Calculated properties

ThUAl6 [P-6m2] was studied in DFT (PBE), where its calculated density equals 6.43 g cm⁻³, its E<sub>compound</sub> − E<sub>competing</sub> phases equals 29 meV atom⁻¹, its cohesive energy (E<sub>coh</sub>) equals 4.39 eV per atom and its DOS at the Fermi level equals 1.33 per eV per atom.
Within r2SCAN meta-GGA, Sc<sub>3</sub>IrGa<sub>3</sub>Ge<sub>2</sub> [Pm, No. 6] is found to have a net magnetic moment μ of 0.0 μ_B/atom.